Computed values

crystal & space group & system & theory & remark & γ$_{surf}$ [J m⁻²] \\
\hline
Ta3CN2 & Cm & (010) surface, 8.9 Å film & PBEsol & - & 3.23 \\
CsCl-type TiZn & - & (110) face, 8.8 Å film & PBE & doubtful: it includes the strain energy of another functional's geometry & 1.82 \\
CoNiAl2 & P21 & (100) surface, 4.6 Å film & MACE-MPA-0 (machine-learned potential) & - & 1.88 \\
B2 NiMn & Pm-3m & (110) surface, 10.1 Å film & revPBE & doubtful: it includes the strain energy of another functional's geometry & 1.80 \\